Calculated properties

Na2AcInS4 (Imma); DFT (r2SCAN); energy above hull 70 meV/atom; cohesive energy 4.03 eV/atom; density 4.41 g/cm³; formation energy with spin-orbit coupling -1.539 eV/atom
Ra2YCu2CoO7 (Pmmm); hybrid DFT (HSE06); sizes of the largest moments within atomic spheres (Co) 1.69 μB; sizes of the largest moments within atomic spheres (Cu) 0.67 μB